MnIr3 (Cmcm); DFT-PBEsol; longest distance from Ir to its first shell of neighbours 2.736 Å
HfIr$_3$Rh$_3$As$_4$ (Amm2), -1% isotropic strain within the (100) plane; DFT-PBE; longest distance from Ir to its first shell of neighbours 2.972 Å; strain normal to the (100) plane 1.267 %
IrPt$_3$Si$_4$ (Pm), uniaxial strain ∥ [001]: -1%; DFT-PBEsol; longest distance from Ir to its first shell of neighbours 2.906 Å; mean transverse strain 0.332 %
IrMoO$_5$ (Amm2), +1.6% isotropic strain within the (001) plane; DFT-PBEsol; longest distance from Ir to its first shell of neighbours 2.045 Å; strain normal to the (001) plane -0.634 %